First-principles data

D022 tantalum trialuminide, Re(Ta) center, substitution level 1/9; OFR2 (remark: doubtful: it includes the strain energy of another functional's geometry); substitution energy: 0.89 eV
monoclinic Bi2AcLi2Rb in C2/m, #12; HSE; volume: 33.6 Å³/atom
Zr8Cu2GaPd in P422; SevenNet-0 (machine-learned potential); transverse speed of sound in a polycrystal: 1.347 km/s; elastic Debye temperature: 168.7 K
tetragonal NbZr2 in P4/nmm, #129, V(Nb)× center, supercell size: 24 atoms; PBEsol+DMFT; largest lasting moment of a d shell in the paramagnet: 0.150 μB; largest instantaneous moment of a d shell: 1.764 μB
orthorhombic Sn2In3Mg(010) in Cmmm, #65, d_slab = 7.1 Å; r²SCAN; calculated band gap: 0.00 eV
monoclinic Cu2Au3(001) in C2/m, #12, d_slab = 4.5 Å; r2SCAN+SOC (remark: doubtful: the k-mesh, or the interpolation on it, may be too coarse); density of states within about 0.2 eV of the Fermi level: 0.270 states/eV per atom
tetragonal TiSn2O4 in P42/mbc, #135, As(O) center (next to 1 Sn and 2 Ti), substitution level 1/16; DFT-LDA (remark: doubtful); net spin moment of the cell: 0.292 μB; largest spin moment on one atom: 0.119 μB
Sc3AgAl3Ge2 in P-62m, (10-10) surface, 11.7 Å film; GGA-PBEsol; density of states within about 0.2 eV of the Fermi level: 0.524 states/eV per atom